{"compound": "Li8SO3", "space_group": "Pm-3m", "method": "PET-MAD-S 1.6 (machine-learned potential)", "remark": "doubtful: the cell and its end members may not have kept one structure", "ΔH_mix relative to Li2O (Fm-3m) and Li2S (Fm-3m) [meV/atom]": 125.2}
{"compound": "Li4SO", "space_group": "P4/mmm", "method": "PET-OMAD-S (machine-learned potential)", "remark": "doubtful: the cell and its end members may not have kept one structure", "ΔH_mix relative to Li2O (Fm-3m) and Li2S (Fm-3m) [meV/atom]": 119.4}